PBEsol run on MoPdV2 (space group P4/mmm) finished: formation energy = -0.12 eV/atom
HSE06 run on ordered Cd0.6Hg0.4Te (space group R3m) finished: computed smallest direct gap = 0.634 eV, hole mass (harmonic mean over directions) = 0.132 m_e
HSE06 run on Bi2O6Sr (space group P-31m) finished: computed band gap = 2.70 eV [experiment: optical gap 2.0 eV (diffuse reflectance)]
MACE-MPA-0 (machine-learned potential) run on As2Ge2ScZr (space group P4mm) finished: formation energy = -0.72 eV/atom
PET-MAD-S 1.6 (machine-learned potential) run on ordered CdPbS0.5Te1.5 (space group P3m1) finished: formation energy = -0.48 eV/atom
DD-RSH-CAM run on stannous chloride (space group C2/m), +1.2% isotropic strain within the (100) plane finished: computed smallest direct gap = 3.805 eV [experiment: unstrained SnCl2 (Pnma): band gap 3.9 eV]
r2SCAN run on Zr2N2Se (space group P63/mmc), -0.5% biaxial strain in the (0001) plane (remark: without LO-TO splitting) finished: highest zone-center phonon = 643 cm-1
MACE-MPA-0 (machine-learned potential) run on Pd5Ta (space group C2/m) finished: shear modulus (Hill average) = 74.34 GPa, Young's modulus (Hill average) = 198.2 GPa, Poisson's ratio (Hill average) = 0.333, longitudinal speed of sound in a polycrystal = 4.840 km/s, transverse speed of sound in a polycrystal = 2.420 km/s, elastic Debye temperature = 323.9 K
HSEsol run on ω-zirconium finished: computed band gap = 0.00 eV [experiment: band gap 0 eV (ω, a metal, no gap)]
r2SCAN run on AgIn2Ir (space group Pmmm) finished: volume = 18.2 Å³/atom
HSE06 run on Mo2V5 (space group R-3m) finished: computed band gap = 0.00 eV
WC run on BaGa2Te4 (space group P4/nbm) finished: formation energy = -0.80 eV/atom
optB86b-vdW run on CoRhTaZn (space group I-4m2), under 5 GPa pressure finished: volume = 13.4 Å³/atom
PBEsol run on HfPd2Si (space group P63/mmc) finished: formation energy = -0.79 eV/atom
HSE06 run on ordered AlP0.4As0.6 (space group Cm) finished: computed band gap = 2.08 eV
HSE06 run on BeCd6S7 (space group R3m) finished: computed smallest direct gap = 2.306 eV
rVV10 run on Br2O2Pb2Zn (space group C2/m) (remark: without LO-TO splitting) finished: highest zone-center phonon = 561 cm-1
HSE06 run on Rh2YZn3 (space group P6/mmm) finished: formation energy = -0.66 eV/atom
HSE06 run on Pd2V3 (space group I4/mmm), lattice fixed to that of V3Au2 finished: lowest optical phonon at the zone centre (negative if imaginary) = 60.90 cm⁻¹
MS2 run on Cu2TaZn3 (space group P4/mmm) finished: computed band gap = 0.00 eV
PBEsol run on CoFe2NiP4Pd4 (space group I-42m), [100], [001] shear strain component = +6.75% (remark: without LO-TO splitting) finished: highest zone-center phonon = 463 cm-1
r2SCAN run on RhCu (space group R-3m) finished: resistivity times mean free path, ρλ (in the basal plane) = 4.806 10⁻¹⁶ Ω m², resistivity times mean free path, ρλ (along c) = 5.553 10⁻¹⁶ Ω m²
PET-OMAD-S (machine-learned potential) run on PtSiY2 (space group Amm2) finished: volume = 21.7 Å³/atom
SCAN+rVV10 run on GaAl3SeTe5 (space group Pm) (remark: doubtful: the gap is so narrow that the bands may be crossed or inverted) finished: computed band gap = 0.12 eV